Simulation summary

SnSi₅Ge₆ in Pmm2, neutral native Sn interstitial, 24-atom cell, μ_i = μ_i(pure element) by GGA-PBE (remark: doubtful: it includes the strain energy of another functional's geometry) => E_f 3.32 eV
ordered Ga₀.₇₅Al₀.₂₅P in Pmm2 by GGA-PBE => lattice parameter a 3.895 Å, cell parameter along the b axis 7.787 Å, c-axis lattice parameter 5.501 Å